Compound  Case  Functional  Remark  Result
a-In-Ga-O (cation ratio In:Ga = 2:1)  O atom (bonded to 2 In and 1 Ga; 2.67 Å from the defect) at interstitial H (charge +1; as a hydroxyl; nearest metals In at 2.5 Å, In at 2.7 Å, Ga at 2.7 Å, In at 2.7 Å and In at 2.9 Å)  r²SCAN  such values missed their lab check; a learned potential made the glass  quadrupole coupling C_Q of ¹⁷O 5.29 MHz; field-gradient asymmetry η 0.68
amorphous In-Ga-Zn oxide (In:Ga:Zn = 1:4:1)  O atom (bonded to 2 In and 1 Ga; 2.60 Å from the defect) at interstitial H (charge -1; as a hydroxyl; nearest metals Ga at 2.4 Å, Ga at 2.5 Å, In at 2.5 Å, Ga at 3.3 Å and Ga at 3.5 Å)  LAK on r2SCAN geometries  such values missed their lab check; a learned potential made the glass; the structure isn't a minimum in HSE06; metals trap two of the electrons, and in HSE06 such forms are almost never as stable as charge +1; includes a lasting rearrangement of the glass  quadrupole coupling C_Q of ¹⁷O 4.97 MHz
a-In-Ga-O (cation ratio In:Ga = 3:1)  O atom (bonded to 4 In at 2.04 to 2.32 Å), defect-free, quenched sample 8  r²SCAN  such values missed their lab check; a learned potential made the glass  quadrupole coupling C_Q of ¹⁷O -3.29 MHz; field-gradient asymmetry η 0.37
a-In–Ga–Zn–O with cation ratio In:Ga:Zn = 2:1:3  O atom (bonded to 4 Zn; 3.45 Å from the defect) at an O vacancy (charge +2; the missing O was bonded to 2 In and 2 Zn; nearest metals In at 2.3 Å, In at 2.6 Å, Zn at 2.7 Å, Zn at 3.0 Å and Zn at 3.1 Å)  r²SCAN  such values missed their lab check; a learned potential made the glass  quadrupole coupling C_Q of ¹⁷O 2.32 MHz; field-gradient asymmetry η 0.51
a-In–Ga–Zn–O with cation ratio In:Ga:Zn = 4:1:1  O atom (bonded to 2 In and 2 Ga at 1.83 to 2.45 Å), defect-free, quenched sample 6  HSE06 on r2SCAN geometries  such values missed their lab check; a learned potential made the glass  quadrupole coupling C_Q of ¹⁷O -3.71 MHz
a-Ga-Zn-O (cation ratio Ga:Zn = 1:2)  O atom (bonded to 1 Ga and 2 Zn; to 1 Ga and 3 Zn without the defect; 1.42 Å from the defect) at interstitial H (charge -1; as a hydroxyl; nearest metals Zn at 2.2 Å, Zn at 2.4 Å, Zn at 2.4 Å, Zn at 2.5 Å and Zn at 2.6 Å)  LAK on r2SCAN geometries  such values missed their lab check; a learned potential made the glass; metals trap two of the electrons, and in HSE06 such forms are almost never as stable as charge +1; includes a lasting rearrangement of the glass; the sign means little, as η is near 1  quadrupole coupling C_Q of ¹⁷O -3.52 MHz
a-In-Ga-O (cation ratio In:Ga = 1:5)  O atom (bonded to 2 In and 1 Ga; 3.59 Å from the defect) at an O vacancy holding one H (charge -1; as H on metal; the missing O was bonded to 1 In and 2 Ga; nearest metals In at 1.8 Å, Ga at 2.0 Å, Ga at 2.2 Å, Ga at 3.3 Å and Ga at 3.5 Å)  LAK on r2SCAN geometries  such values missed their lab check; a learned potential made the glass; metals trap two of the electrons, and in HSE06 such forms are almost never as stable as charge +1  quadrupole coupling C_Q of ¹⁷O 5.17 MHz
amorphous Ga-Zn oxide (Ga:Zn = 5:1)  O atom (bonded to 2 Ga and 1 Zn; 2.84 Å from the defect) at an O vacancy (charge 0; the missing O was bonded to 3 Ga; nearest metals Ga at 1.5 Å, Ga at 1.6 Å, Ga at 2.3 Å, Ga at 3.4 Å and Ga at 3.4 Å)  r²SCAN  such values missed their lab check; a learned potential made the glass  quadrupole coupling C_Q of ¹⁷O 5.07 MHz; field-gradient asymmetry η 0.20
amorphous Ga-Zn oxide (Ga:Zn = 2:1)  O atom (bonded to 2 Ga and 1 Zn at 1.79 to 1.94 Å), defect-free, quenched sample 8  r²SCAN  such values missed their lab check; a learned potential made the glass  quadrupole coupling C_Q of ¹⁷O 5.10 MHz; field-gradient asymmetry η 0.45
amorphous Ga-Zn oxide (Ga:Zn = 1:1)  O atom (bonded to 1 Ga and 3 Zn at 1.87 to 2.03 Å), defect-free, quenched sample 5  r²SCAN  such values missed their lab check; a learned potential made the glass  quadrupole coupling C_Q of ¹⁷O -1.15 MHz; field-gradient asymmetry η 0.89
amorphous form of Ga2O3  O atom (bonded to 3 Ga; 2.68 Å from the defect) at an O vacancy holding two H (charge +2; as one H on metal and a hydroxyl; the missing O was bonded to 3 Ga; nearest metals Ga at 1.8 Å, Ga at 1.9 Å, Ga at 2.3 Å, Ga at 3.0 Å and Ga at 3.7 Å)  LAK on r2SCAN geometries  such values missed their lab check; a learned potential made the glass  quadrupole coupling C_Q of ¹⁷O 5.64 MHz
amorphous form of In2O3  O atom (bonded to 3 In; to 4 In without the defect; 2.39 Å from the defect) at an O vacancy (charge +2; the missing O was bonded to 4 In; nearest metals In at 2.1 Å, In at 2.1 Å, In at 2.6 Å, In at 3.0 Å and In at 3.5 Å)  LAK on r2SCAN geometries  such values missed their lab check; a learned potential made the glass  quadrupole coupling C_Q of ¹⁷O 4.09 MHz